DFT results

* Mo1 Se8 Sn3 (P-3m1, no. 164): rev-vdW-DF2 density of states within about 0.4 eV of the Fermi level 0.335 states/eV per atom